Simulation summary

HSE run on tetragonal ZrPdAg in #129 finished: bulk modulus K = 115 GPa
r²SCAN run on tetragonal CaZn₃In in #107, in the unit cell of BaZn₃In finished: average DOS within approximately ±0.2 eV of the Fermi level = 0.439 states/eV per atom
r²SCAN run on hexagonal Ni₂SnSb in #187, (0001) in-plane biaxial strain of +1.2% finished: bulk resistivity at room temperature = 8 μΩ·cm
r²SCAN run on orthorhombic Ti₃N₂O₃ in #63 finished: volume = 11 Å3/atom